Simulation summary

[r²SCAN + SOC] Sr3Li4Sb4 (space group Immm) (remark: The undoped crystal's own electrons and holes change the coefficient by 10 μV/K or more up to 10²⁰ per cm³ at 300 K, up to 10²¹ at 600 K and up to 10²¹ at 900 K, and the second set's often at heavier doping and lower temperature too. Those values, of which some even have their sign reversed, hang on the overlap, and on giving electrons and holes the same relaxation time. r2SCAN can close a real gap. HSE06 gives these bands no gap): undoped c-axis Seebeck coefficient at 300 K = 67 μV K⁻¹, undoped c-axis Seebeck coefficient at 600 K = 112 μV K⁻¹, undoped c-axis Seebeck coefficient at 900 K = 141 μV K⁻¹
[HSE06 + SOC] TlCu3Se2 (space group C2/m): S (undoped, highest-σ direction, 300 K) = 391 μV K⁻¹, S (undoped, highest-σ direction, 600 K) = 182 μV K⁻¹, S (undoped, highest-σ direction, 900 K) = 93 μV K⁻¹, intrinsic thermopower along the second most conductive direction at 300 K = -1109 μV K⁻¹, intrinsic thermopower along the second most conductive direction at 600 K = -631 μV K⁻¹, intrinsic thermopower along the second most conductive direction at 900 K = -441 μV K⁻¹
[HSE06 + SOC] CuAg2PO4 (space group P1): S (undoped, highest-σ direction, 900 K) = -692 μV K⁻¹, intrinsic thermopower along the second most conductive direction at 900 K = -576 μV K⁻¹, Seebeck coefficient S of the undoped material at 900 K along the principal axis of lowest conductivity = -616 μV K⁻¹
[HSE06 + SOC] MgBa2As2 (space group Cmc21): S_undoped(900 K) = -325 μV K⁻¹